Relaxed structures from a DFT study of C on O's site next to Cl on O's site in Al2O3 (R-3c)

They can include metastable forms and reference structures, such as a clean host or a free molecule. Learned potentials proposed many of the starting structures, and made any amorphous part.

A periodic cell (Al76CClO112, net moment 1 μB), relaxed in r2SCAN:
190
Lattice="4.7594 10.9914 -4.332 7.1392 -9.6175 -4.332 -11.8986 -1.3739 -4.332" pbc="T T T"
O -0.723 -1.475 -11.919
O 1.653 0.115 -11.911
O -0.931 1.383 -11.909
Al -0.001 0.007 -11.091
Al 0.018 -2.745 -10.585
Al -2.378 1.367 -10.599
Al 2.38 1.37 -10.602
O 0.736 -1.267 -9.751
O -1.461 -0.02 -9.766
O 3.304 -0.003 -9.756
O -4.019 1.257 -9.751
O 0.72 1.252 -9.766
O 5.494 1.262 -9.764
O -1.66 2.856 -9.759
O 3.103 2.855 -9.751
O -1.651 -5.369 -9.714
O -3.85 -4.087 -9.704
O 0.933 -4.123 -9.742
O -1.639 -2.851 -9.741
O 3.112 -2.853 -9.741
O -4.024 -1.262 -9.748
O 5.493 -1.259 -9.746
O -3.833 4.122 -9.745
O 0.919 4.125 -9.745
O -1.655 5.392 -9.73
Al -0.006 2.746 -8.973
Al -4.782 -5.462 -8.867
Al 0.004 -5.495 -8.898
Al -2.383 -1.379 -8.905
Al 2.385 -1.371 -8.903
Al 7.146 -1.341 -8.904
Al -4.745 2.733 -8.906
Al 4.759 2.741 -8.929
Al -2.391 6.885 -8.912
Al -0.001 -0.042 -8.455
Al -4.768 -8.222 -8.41
Al -2.381 -4.126 -8.403
Al 2.382 -4.125 -8.413
Al -4.767 -0.007 -8.429
Al 4.765 -0.007 -8.435
Al 9.524 0.007 -8.423
Al -2.391 4.121 -8.427
Al 2.376 4.103 -8.424
Al -4.761 8.258 -8.422
O -0.809 1.415 -7.653
O -0.923 -9.613 -7.582
O -3.112 -8.35 -7.57
O -0.728 -6.753 -7.565
O 1.461 -5.492 -7.573
O -5.505 -4.227 -7.563
O -0.727 -4.235 -7.569
O 4.028 -4.218 -7.575
O -3.107 -2.642 -7.567
O 1.648 -2.644 -7.578
O -5.672 -1.383 -7.585
O -0.925 -1.39 -7.583
O 3.833 -1.371 -7.582
O 8.594 -1.347 -7.571
O -3.127 -0.138 -7.588
O 1.652 -0.126 -7.603
O 6.413 -0.098 -7.588
O -5.469 1.482 -7.575
O 4.049 1.47 -7.619
O 8.793 1.489 -7.589
O -3.298 2.739 -7.584
O 1.433 2.686 -7.622
O 6.233 2.738 -7.597
O -5.427 4.035 -7.579
O -0.74 3.983 -7.598
O 4.035 4.004 -7.597
O 8.784 4.011 -7.585
O -7.842 5.639 -7.567
O -3.094 5.617 -7.574
O 1.628 5.594 -7.571
O -5.666 6.881 -7.573
O -0.945 6.914 -7.601
O -3.114 8.142 -7.581
O -5.508 -6.748 -7.546
O -3.309 -5.478 -7.547
O 6.378 -2.576 -7.541
O -7.835 2.835 -7.53
Al 2.416 1.352 -6.759
Al -0.079 5.567 -6.832
Al -7.151 -6.872 -6.737
Al -2.384 -6.864 -6.739
Al 2.385 -6.866 -6.745
Al -0.001 -2.759 -6.732
Al -4.765 -2.745 -6.739
Al 4.728 -2.731 -6.712
Al 9.541 -2.698 -6.71
Al -2.457 1.329 -6.746
Al -7.123 1.371 -6.709
Al 7.158 1.368 -6.745
Al -4.737 5.512 -6.727
Al 4.767 5.477 -6.734
Al -2.381 9.628 -6.748
Al -0.108 2.476 -6.405
Al 2.383 -9.611 -6.264
Al -7.146 -1.37 -6.263
Al -2.381 -1.399 -6.255
Al 2.359 -1.383 -6.258
Al 4.822 2.73 -6.304
Al 7.145 6.869 -6.258
Al -4.77 -5.491 -6.244
Al -0.005 -5.502 -6.248
Al 4.76 -5.484 -6.25
Al 7.131 -1.358 -6.235
Al -9.617 2.799 -6.203
Al -4.758 2.763 -6.249
Al 2.384 6.844 -6.219
Al -2.394 6.889 -6.247
O 0.904 1.268 -5.497
O 3.219 2.583 -5.493
O 3.113 -8.13 -5.423
O 0.925 -6.874 -5.417
O 5.67 -6.866 -5.415
O -1.657 -5.612 -5.401
O 3.108 -5.604 -5.416
O -8.792 -4.008 -5.414
O -4.041 -4.01 -5.399
O 0.722 -4.025 -5.403
O 5.473 -3.992 -5.398
O -1.466 -2.766 -5.405
O -6.224 -2.738 -5.419
O 3.286 -2.746 -5.408
O -8.798 -1.477 -5.419
O -4.033 -1.486 -5.412
O 0.714 -1.515 -5.418
O 5.477 -1.476 -5.402
O -6.411 0.11 -5.411
O -1.666 0.092 -5.425
O 3.113 0.086 -5.42
O -8.584 1.402 -5.394
O -3.849 1.367 -5.418
O 5.708 1.362 -5.428
O -6.379 2.639 -5.379
O -1.661 2.603 -5.435
Cl 0.84 4.091 -5.361
O -4.011 4.24 -5.409
O 5.527 4.232 -5.439
O -1.443 5.508 -5.424
O 3.352 5.477 -5.375
O 0.716 6.761 -5.395
O 5.509 6.776 -5.405
O 3.105 8.344 -5.403
O 0.923 9.624 -5.421
O 7.821 -5.564 -5.311
Al 4.762 -8.241 -4.581
Al -2.388 -4.13 -4.558
Al 2.373 -4.127 -4.569
Al -9.526 0.018 -4.59
Al -4.769 0.001 -4.572
Al -0.018 -0.038 -4.565
Al 4.766 0.007 -4.571
Al -2.361 4.126 -4.573
Al 4.761 8.266 -4.568
Al 2.8 3.976 -4.407
Al 2.383 -6.87 -4.098
Al -0.008 -2.771 -4.08
Al -4.755 -2.724 -4.104
Al 4.745 -2.74 -4.077
Al 2.371 1.3 -4.097
Al -7.141 1.383 -4.079
Al -2.387 1.361 -4.088
Al 4.858 5.578 -4.078
Al -0.001 5.61 -3.924
O -5.492 -1.259 -3.254
O 1.435 -0.07 -3.263
O -3.31 -0.009 -3.253
O 4.069 1.246 -3.255
O -3.103 2.862 -3.259
O 1.653 -5.39 -3.249
O -0.932 -4.143 -3.227
O 3.832 -4.121 -3.243
O -3.119 -2.874 -3.238
O 1.644 -2.876 -3.243
O -0.746 -1.293 -3.247
O 4.022 -1.266 -3.242
O -0.762 1.224 -3.246
O -5.486 1.263 -3.246
C 1.717 2.85 -3.216
O -0.943 4.164 -3.224
O 1.652 5.5 -3.168
Al -2.386 -1.386 -2.407
Al 2.372 -1.389 -2.404
Al -0.006 2.725 -2.395
Al -0.003 -0.002 -1.924
O 0.92 -1.374 -1.078
O -1.655 -0.12 -1.082
O 0.699 1.466 -1.036
